α-cristobalite SiO2(101) with 4.9 single silanols per nm², C atom (bonded to 3 H and Al; one of 2 alike) of intact adsorbed AlMe2(OiPr), coverage 0.61 per nm²; r2SCAN on r2SCAN+rVV10 geometries; Bader charge of C (ground state): -0.67 e; Bader charge of C (with the core hole, counting its charge): -1.37 e; adsorbate's gain of Bader electrons with the core hole (which overstates the charge transfer): 0.07; range of the initial-state C 1s shifts over the like atoms (highest less lowest): 0.17 eV